Computed values

* Si, substitutional Se atom (Se_Si), charge +1, spin 1/2, about Td symmetry, nucleus: Si with 4 Si at 2.35 to 2.36 Å, 3.71 Å from the atom with the most spin, mean of 12 alike: HSE06 (remark: the isotropic part lacks core polarization) smallest-magnitude principal value of the ²⁹Si hyperfine tensor -8.45 MHz, intermediate-magnitude principal value of the ²⁹Si hyperfine tensor -9.11 MHz, ²⁹Si principal hyperfine coupling constant of largest magnitude -10.4 MHz
* a-Al₂O₃ with an OH site density of 7.2 sites/nm², reaction O-H* + MoCl5 → O-MoCl4* + HCl at a full inhibitor layer of butanoic acid (bound by nPrCOOH + OH* → C4H7O2* + H2O; 4.5 per nm²), less one molecule per cell,, 1.11 nm² supercell, gas pressure 10 Pa: transition-state theory on r²SCAN+rVV10 (remark: not checked against measurements; an unconfirmed saddle; one patch of a glass that a learned potential made; the reference layer relaxed to a lower form; the slab has a lower form; with estimated vibrations) Arrhenius parameter Ea for the rate constant from the adsorbed state at 400 °C 1.93 eV, lg(A/s⁻¹) for the forward reaction of the adsorbed reactant, T = 400 °C 13.2, log10 of the first-order rate constant for reaction of the adsorbed species, in s⁻¹, at 400 °C -1.2, log10 of the reaction probability per impingement at T = 400 °C -7.5
* CCN* dissociation into CN* and C* on the Si-terminated Mo₃Si(110) surface: rev-vdW-DF2 (remark: this method missed its lab check) Ea from the adsorbed reactant 1.62 eV
* hydrogenated amorphous silicon carbonitride (SiCN:H) with 39% H (modelled as Si36N22C28H54), one N2 molecule, at one cell's bottleneck, centred 2.04 Å from the nearest atom of the undisturbed glass, closest contact N to H 2.09 Å: r²SCAN on r²SCAN+rVV10 geometries (remark: not checked against measurements; the glass is a bond-switching model; the top is approximate, as no saddle converged) permeation activation energy EP (maximum along the most favorable pathway through the glass, measured from the free gas) 0.69 eV, activation energy for diffusion, from the most stable site to the top of the easiest path through the glass 0.56 eV
* Gd,Ga-codoped polar orthorhombic (Pca2_1) ZrO₂ with Gd on 3.12% and Ga on 3.12% of the cation sites and compensating vacancies on 1.56% of the O sites, fully relaxed, single Zr₃₀GdGaO₆₃ SQS: HSE06 (remark: not checked against measurements) isotropic aggregate bulk modulus, (KV + KR)/2 200 GPa, shear modulus (Voigt–Reuss–Hill average) 95 GPa
* F-loss channel forming HfH⁻ in DEA to gaseous HfHF: r²SCAN-D4//ωB97X-D3(BJ) (remark: not checked against measurements) thermochemical threshold at 0 K 6.40 eV
* the product complex of the gas-phase ligand exchange TaF5 + AlI3 → TaF4I + AlFI2, singlet: ωB97X-D3(BJ) Al-F internuclear distance for the bond formed in going from reactants to products 1.79 Å, Mayer bond order for the aluminum–fluorine bond established in the course of the reaction 0.65
* the gas-phase reaction Ir(C2H4)2Cp → Ir(C2H4)2 + Cp: r²SCAN+rVV10//PBE0-D3(BJ) (remark: not checked against measurements) reaction enthalpy at 298 K 340.7 kJ mol⁻¹
* clean Mo(110) surface, surface Mo atom (bonded to 10 Mo, and to C and Al of the adsorbate; 0.1 Å above the adsorbate-free surface's top heavy atom; one of 3 alike) beside intact adsorbed AlMe3, adsorbate coverage of 0.89 per nm²: r²SCAN on r²SCAN+rVV10 geometries (remark: at best metastable, as a reacted form is lower) ground-state Bader charge of Mo 0.03 e, Bader charge of Mo with the core hole (hole charge included) -0.42 e
* ScAl₇N₈ (Cm), Zn replacing Sc (Zn_Sc), chemically ordered alloy: DD-RSH-CAM shortest Zn–N bond length, q = 0 1.95 Å, displacement of Zn from the lattice site in charge state 0 0.13 Å, shortest Zn–N bond length, q = -1 2.01 Å, displacement of Zn from the lattice site in charge state -1 0.06 Å
* antipolar orthorhombic (Pbca) HfO2 with La on 6.25% of the cation sites, Gd on 6.25% of the cation sites and compensating vacancies on 3.12% of the O sites, stress-free, one quasi-random Hf28La2Gd2O62 cell: HSE06 on r²SCAN+rVV10 geometries (remark: not checked against measurements; 4f levels left out) calculated bandgap energy (counting any defect levels) 5.88 eV
* amorphous In-Ga-Zn oxide (In:Ga:Zn = 4:2:3), In atom (bonded to 5 O; 3.74 Å from the defect) at an O vacancy holding two H (charge 0; as two H on metals; the missing O was bonded to 3 In; nearest metals In at 1.9 Å, In at 2.2 Å, In at 2.3 Å, Zn at 2.9 Å and Zn at 3.2 Å): r²SCAN (remark: not checked against measurements; a learned potential made the glass; with the core hole its sign may differ) initial-state ΔBE(In 1s) vs. the In mean in the defect-free film 0.16 eV, In 1s binding energy shift in the initial-state approximation, relative to the same atom without the defect -0.05 eV
* gaseous n-C6H14, name: hexane: binary-encounter-Bethe (BEB) theory on Hartree-Fock orbitals with an ωB97M-V threshold (remark: not checked against measurements) total cross section for ionization by electron impact at 100 eV 15.8 Å², total cross section for ionization by electron impact at 200 eV 12.5 Å², total cross section for ionization by electron impact at 500 eV 7.29 Å², total cross section for ionization by electron impact at 1000 eV 4.41 Å²
* aluminum and gadolinium co-doped monoclinic Hf₀.₅Zr₀.₅O₂ (P21/c) on 6.25% and 6.25% of cation sites respectively, with 3.12% of O sites vacant for charge compensation, fully relaxed, single Hf₁₄Zr₁₄Al₂Gd₂O₆₂ SQS: HSE06 (remark: not checked against measurements; a more distorted form of the stress-free monoclinic phase is lower) ⟨ε∞⟩ 4.25
* amorphous multicomponent oxide with In, Ga and Zn cations in a mole ratio of 4:1:1, In atom (bonded to 5 O; 3.60 Å from the defect) at interstitial H (charge -1; as H on metal; nearest metals In at 1.8 Å, In at 2.5 Å, In at 2.9 Å, Zn at 3.3 Å and Zn at 3.5 Å): r²SCAN (remark: such values missed their lab check, which had only other elements; a learned potential made the glass; usually not the lowest form at this charge; includes a lasting rearrangement of the glass) quadrupole coupling constant C_Q of ¹¹⁵In -282 MHz, EFG asymmetry parameter η 0.61
* amorphous InGaZnO₄, Ga atom (bonded to 4 O; to 5 O without the defect; 2.21 Å from the defect) at an O vacancy (charge +2; the missing O was bonded to 1 In and 2 Ga; nearest metals Ga at 1.9 Å, Ga at 2.2 Å, In at 2.3 Å, Zn at 2.8 Å and Zn at 2.9 Å): LAK on r²SCAN geometries (remark: such values missed their lab check; a learned potential made the glass) ⁷¹Ga QCC (C_Q) 20.5 MHz